Computed values

Crystal  Case  Method  Remark  Result
gaseous Ta(NtBu)Br2  name: dibromo(tert-butylimido)tantalum  ωB97M-V//ωB97X-D3(BJ)  a ground state's spin is unsure; spin-contaminated  Ta 5d character of the added electron's orbital in the geometry-optimised anion 65 %; Ta 6s character of the added electron's orbital in the geometry-optimised anion 31 %; r_rms of the extra electron's orbital in the relaxed anion 1.8 Å
gaseous TaF2(OH)  name: difluoro(hydroxo)tantalum  ωB97M-V//ωB97X-D3(BJ)  -  Ta 5d character of the added electron's orbital in the geometry-optimised anion 82 %; Ta 6s character of the added electron's orbital in the geometry-optimised anion 6 %; weight of the relaxed anion's excess-electron orbital outside the span of the occupied free-atom shells 5 %; r_rms of the extra electron's orbital in the relaxed anion 1.5 Å
gaseous TaCl3I  name: trichloroiodotantalum  ωB97M-V//ωB97X-D3(BJ)  -  Ta 5d character of the added electron's orbital in the geometry-optimised anion 70 %; Cl 3p character of the added electron's orbital in the geometry-optimised anion 16 %; I 5p character of the added electron's orbital in the geometry-optimised anion 8 %; weight of the relaxed anion's excess-electron orbital outside the span of the occupied free-atom shells 7 %; r_rms of the extra electron's orbital in the relaxed anion 1.8 Å
gaseous TaF2(NH2)  name: amidodifluorotantalum  ωB97M-V//ωB97X-D3(BJ)  -  Ta 5d character of the added electron's orbital in the geometry-optimised anion 83 %; Ta 6s character of the added electron's orbital in the geometry-optimised anion 9 %; r_rms of the extra electron's orbital in the relaxed anion 1.5 Å
gaseous Ta(OMe)3  name: trimethoxotantalum  ωB97M-V//ωB97X-D3(BJ)  the ion is at best metastable  Ta 5d character of the added electron's orbital in the geometry-optimised anion 82 %; Ta 6s character of the added electron's orbital in the geometry-optimised anion 6 %; weight of the relaxed anion's excess-electron orbital outside the span of the occupied free-atom shells 5 %; r_rms of the extra electron's orbital in the relaxed anion 1.6 Å
gaseous TaF4(OH)  name: tetrafluoro(hydroxo)tantalum  ωB97M-V//ωB97X-D3(BJ)  -  Ta 5d character of the added electron's orbital in the geometry-optimised anion 64 %; Ta 6s character of the added electron's orbital in the geometry-optimised anion 13 %; F 2p character of the added electron's orbital in the geometry-optimised anion 9 %; weight of the relaxed anion's excess-electron orbital outside the span of the occupied free-atom shells 7 %; r_rms of the extra electron's orbital in the relaxed anion 1.6 Å
gaseous TaClBr2  name: dibromochlorotantalum  ωB97M-V//ωB97X-D3(BJ)  -  Ta 5d character of the added electron's orbital in the geometry-optimised anion 83 %; Cl 3p character of the added electron's orbital in the geometry-optimised anion 8 %; Br 4p character of the added electron's orbital in the geometry-optimised anion 4 %; weight of the relaxed anion's excess-electron orbital outside the span of the occupied free-atom shells 5 %; r_rms of the extra electron's orbital in the relaxed anion 1.6 Å
gaseous Ta(NtBu)F  name: (tert-butylimido)fluorotantalum  ωB97M-V//ωB97X-D3(BJ)  -  Ta 5d character of the added electron's orbital in the geometry-optimised anion 84 %; Ta 6s character of the added electron's orbital in the geometry-optimised anion 12 %; r_rms of the extra electron's orbital in the relaxed anion 1.5 Å
gaseous TaCl4(NHMe)  name: tetrachloro(methylamido)tantalum  ωB97M-V//ωB97X-D3(BJ)  -  Ta 5d character of the added electron's orbital in the geometry-optimised anion 73 %; Cl 3p character of the added electron's orbital in the geometry-optimised anion 16 %; weight of the relaxed anion's excess-electron orbital outside the span of the occupied free-atom shells 6 %; r_rms of the extra electron's orbital in the relaxed anion 1.7 Å
gaseous Ta(NtBu)(OH)  name: (tert-butylimido)(hydroxo)tantalum  ωB97M-V//ωB97X-D3(BJ)  -  Ta 5d character of the added electron's orbital in the geometry-optimised anion 83 %; Ta 6s character of the added electron's orbital in the geometry-optimised anion 11 %; r_rms of the extra electron's orbital in the relaxed anion 1.5 Å
gaseous Ta(NtBu)Br3  name: tribromo(tert-butylimido)tantalum  ωB97M-V//ωB97X-D3(BJ)  -  Ta 5d character of the added electron's orbital in the geometry-optimised anion 70 %; Br 4p character of the added electron's orbital in the geometry-optimised anion 19 %; weight of the relaxed anion's excess-electron orbital outside the span of the occupied free-atom shells 6 %; r_rms of the extra electron's orbital in the relaxed anion 1.8 Å
gaseous TaO2(OH)  name: hydroxodioxotantalum  ωB97M-V//ωB97X-D3(BJ)  -  Ta 5d character of the added electron's orbital in the geometry-optimised anion 42 %; Ta 6s character of the added electron's orbital in the geometry-optimised anion 41 %; O 2p character of the added electron's orbital in the geometry-optimised anion 5 %; weight of the relaxed anion's excess-electron orbital outside the span of the occupied free-atom shells 11 %; r_rms of the extra electron's orbital in the relaxed anion 1.7 Å